First-principles data

- Sn at the Σ7 symmetric tilt GB with (321) boundary plane and [-111] rotation axis in fcc Ir, solute concentration at the boundary of 1 atom/0.83 nm²: DFT-PBEsol (remark: only its sign in r2SCAN was checked against measurements) Rice-Wang change in the work of separation per solute atom (negative if embrittling) (solute left where the cleavage finds it) -1.72 eV
- amorphous InZnO_x (In/Zn = 1/5), Zn atom (bonded to 4 O; 2.49 Å from the defect) at interstitial H (charge -1; as a hydroxyl; nearest metals Zn at 2.5 Å, Zn at 2.5 Å, Zn at 2.5 Å, Zn at 2.6 Å and Zn at 3.1 Å): DFT-r2SCAN (remark: such values missed their lab check; a learned potential made the glass; it may ionize in a larger cell; metals trap two of the electrons, and in HSE06 such forms are almost never as stable as charge +1) quadrupole coupling C_Q of ⁶⁷Zn -25.5 MHz, field-gradient asymmetry η 0.30
- Si$_3$Ge (P-4m2) doped with indium to 1.9×10²⁰ cm⁻³ (0.521% of the silicon sites), ordered alloy host, neutral dopants in a periodic supercell, site with 2 Si and 2 Ge neighbors, lattice fixed at undoped r2SCAN values, C$_{2v}$ site, without spin-orbit coupling: DFT-r2SCAN (remark: not checked against measurements; another form is close in energy, and other methods may prefer it) Fermi level below the valence band edge (undoped host with as many holes in rigid bands) 0.124 eV, density of states at the Fermi level (undoped host with as many holes in rigid bands) 2.6e+21 per eV per cm³
- cubic TaC (Fm-3m, #225), self-supporting film (orientation (111), thickness 0.64 nm), 5-layer slab, Ta-terminated on both sides: RPBE on rescaled r2SCAN geometries (remark: this method missed its lab check on elements' work functions) work function 4.73 eV